[r²SCAN] Na2Te2O7 (space group #74), temperature: 300 K: heat-carrier mean free path (median) = 20 nm, median speed of heat-carrying phonons = 3.2 km s⁻¹, median heat-carrier lifetime = 6.2 ps
[r²SCAN+rVV10] Sn2WO5 (space group #14), temperature: 300 K: phonon frequency below which 50% of the heat is carried = 30 1/cm, phonon frequency below which 90% of the heat is carried = 185 1/cm